Simulation summary

When tetragonal Sc2GaBAl4N8 in No. 119 is calculated with revPBE (remark: doubtful: it includes the strain energy of another functional's geometry), the formation energy is -0.86 eV/atom.
When the tetragonal NiCuAl2 (110) surface in No. 123 (slab thickness = 8.3 Å) is calculated with PBEsol, the density of states within about 0.2 eV of the Fermi level is 0.376 states/eV per atom.
We ran PBEsol on the neutral Va_O defect (next to 1 Au and 3 Sc) in trigonal ScAu2InO4 in No. 164 (supercell of 32 atoms) and found that its computed widest gap near the Fermi level is 0.468 eV and its computed gap between filled and empty levels is 0.468 eV.
We ran PBEsol on the I_Se defect (site 7 of 7) in monoclinic BGSe (BaGa4Se7) in No. 7 (1 out of 14) (remark: doubtful) and found that its substitution energy is 1.22 eV.
When a neutral Ta vacancy in Ti2TaN3 in P-3m1 (48-atom cell) is calculated with PBE, the density of states within about 0.4 eV of the Fermi level is 0.390 states/eV per atom.
We ran PBE on tetragonal CuIr in No. 123 and found that its density of states within about 0.4 eV of the Fermi level is 1.396 states/eV per atom and its energy of mixing from Ir and Cu in the Fm-3m structure is 279.5 meV/atom.
When the (11-20) surface of ZrMoN2 in P-6m2 (8.8 Å film) is calculated with PBEsol, the work function is 3.84 eV.
We ran LDA on the orthorhombic TaTiO4 (010) surface in No. 65 (slab thickness = 6.8 Å) and found that its largest spin moment on one atom is 0.637 μB.
We ran PBE on the orthorhombic ReP3 (001) surface in No. 62 (slab thickness = 5.2 Å) and found that its surface energy is 1.74 J/m2.
We ran PBE on the orthorhombic Ta3CN2 (010) surface in No. 38 (slab thickness = 13.8 Å) and found that its surface energy is 3.03 J/m2.
When the rhombohedral GaBSb2 (11-20) surface in No. 160 (slab thickness = 4.0 Å) is calculated with PBE, the surface energy is 0.35 J/m2.
When the neutral Mg_Si defect in chalcopyrite magnesium silicon nitride (supercell size: 32 atoms, reference: pure elements) is calculated with PBEsol, the formation energy is 6.11 eV.